* NbMoPt₆Zn₄ (I4/mmm): PET-MAD-S 1.6 (machine-learned potential) VRH shear modulus G 74.74 GPa, isotropic Young's modulus in the Voigt–Reuss–Hill (VRH) scheme 197.1 GPa, highest zone-center phonon frequency of the computed cell 219.0 cm^-1, mixing energy relative to MoPt₃Zn₂ and NbPt₃Zn₂ in the P4/mmm structure -5.901 meV/atom, Poisson's ratio (Voigt–Reuss–Hill average) 0.319, longitudinal acoustic velocity (polycrystalline average) 4.293 km s⁻¹
* SrMnF₆ (R3̄m): DFT (PBEsol) VRH shear modulus G 21.99 GPa, isotropic Young's modulus in the Voigt–Reuss–Hill (VRH) scheme 59.03 GPa, single-crystal elastic constant C11 80.56 GPa, single-crystal elastic constant C12 54.00 GPa, single-crystal elastic constant C13 39.76 GPa, single-crystal elastic constant C33 139.9 GPa
* Li₃LuBr₆ (R3): SevenNet-l3i5 (machine-learned potential) VRH shear modulus G 9.29 GPa, isotropic Young's modulus in the Voigt–Reuss–Hill (VRH) scheme 24.02 GPa, single-crystal elastic constant C11 32.78 GPa, single-crystal elastic constant C12 13.31 GPa, single-crystal elastic constant C13 11.40 GPa, single-crystal elastic constant C33 36.28 GPa
* PdPt₃Ge₄ (Pm): PET-MAD-S 1.6 (machine-learned potential) VRH shear modulus G 49.90 GPa, isotropic Young's modulus in the Voigt–Reuss–Hill (VRH) scheme 133.2 GPa, highest zone-center phonon frequency of the computed cell 236.1 cm^-1, mixing energy relative to PtGe and PdGe in the Pnma structure -10.94 meV/atom, Poisson's ratio (Voigt–Reuss–Hill average) 0.334, longitudinal acoustic velocity (polycrystalline average) 4.013 km s⁻¹
* orthorhombic BaF₂: DFT (PBEsol) VRH shear modulus G 18.37 GPa, isotropic Young's modulus in the Voigt–Reuss–Hill (VRH) scheme 49.94 GPa, Poisson's ratio (Voigt–Reuss–Hill average) 0.359, longitudinal acoustic velocity (polycrystalline average) 3.873 km s⁻¹, polycrystalline transverse sound velocity 1.814 km s⁻¹ [measured: BaF2 (Fm-3m): Young's modulus 66.03 GPa (surface modulus of uncoated optical substrate); BaF2 (cubic, Fm-3m): Poisson's ratio 0.31 (293 K, polycrystal average from single-crystal data); BaF2 (fluorite, Fm-3m): shear modulus 25.1 GPa, longitudinal speed of sound 4.342 km/s (298 K, Hill average, pulse superposition), transverse speed of sound 2.28 km/s (polycrystal)]
* LuScSi₂O₇ (C2): r2SCAN meta-GGA VRH shear modulus G 71.96 GPa, isotropic Young's modulus in the Voigt–Reuss–Hill (VRH) scheme 188.6 GPa, highest zone-center phonon frequency of the computed cell 1113 cm^-1, mixing energy relative to Sc₂Si₂O₇ and Lu₂Si₂O₇ in the C2/m structure 0.443 meV/atom, Poisson's ratio (Voigt–Reuss–Hill average) 0.311, longitudinal acoustic velocity (polycrystalline average) 7.338 km s⁻¹
* Au₃Ni₂In (P6̄m2): PET-OMat-S (machine-learned potential) VRH shear modulus G 25.44 GPa, isotropic Young's modulus in the Voigt–Reuss–Hill (VRH) scheme 71.49 GPa, single-crystal elastic constant C11 138.2 GPa, single-crystal elastic constant C12 110.6 GPa, single-crystal elastic constant C13 112.5 GPa, single-crystal elastic constant C33 204.1 GPa
* AlGa₃AsSb₃ (Pmm2): PET-OMAD-S (machine-learned potential) VRH shear modulus G 29.07 GPa, isotropic Young's modulus in the Voigt–Reuss–Hill (VRH) scheme 73.51 GPa, Poisson's ratio (Voigt–Reuss–Hill average) 0.265, empirical-model Hv 4.389 GPa, longitudinal acoustic velocity (polycrystalline average) 4.182 km s⁻¹, polycrystalline transverse sound velocity 2.366 km s⁻¹
* CdMn₂TiO₆ (R3): MACE-MPA-0 (machine-learned potential) VRH shear modulus G 52.51 GPa, isotropic Young's modulus in the Voigt–Reuss–Hill (VRH) scheme 141.5 GPa, single-crystal elastic constant C11 259.2 GPa, single-crystal elastic constant C12 126.7 GPa, single-crystal elastic constant C13 98.86 GPa, single-crystal elastic constant C33 227.0 GPa
* InGa4BP6 (P3m1): GFN1-xTB (tight binding) VRH shear modulus G 35.68 GPa, isotropic Young's modulus in the Voigt–Reuss–Hill (VRH) scheme 93.04 GPa, single-crystal elastic constant C11 122.2 GPa, single-crystal elastic constant C12 59.30 GPa, single-crystal elastic constant C13 46.67 GPa, single-crystal elastic constant C33 164.5 GPa
* Mo5PtAl2 (P-4m2): EAM (force field) VRH shear modulus G 88.54 GPa, isotropic Young's modulus in the Voigt–Reuss–Hill (VRH) scheme 232.2 GPa, single-crystal elastic constant C11 347.8 GPa, single-crystal elastic constant C12 123.7 GPa, single-crystal elastic constant C13 132.6 GPa, single-crystal elastic constant C33 373.4 GPa
* ZrSc₇As₄ (I4̄2m): PET-OMat-S (machine-learned potential) VRH shear modulus G 50.80 GPa, isotropic Young's modulus in the Voigt–Reuss–Hill (VRH) scheme 127.5 GPa, single-crystal elastic constant C11 152.3 GPa, single-crystal elastic constant C12 39.21 GPa, single-crystal elastic constant C13 52.16 GPa, single-crystal elastic constant C33 195.0 GPa